Fe5 Mn5 Si6 in Amm2, #38 was studied in DFT (r2SCAN), where its highest magnetic moment on any atom equals 3.23 Bohr magnetons, its μ0M equals 1.48 T, its absolute value of the spin polarization at EF equals 45 % and its ferromagnetic stabilization energy relative to the lowest competing magnetic order equals 20 meV per magnetic atom.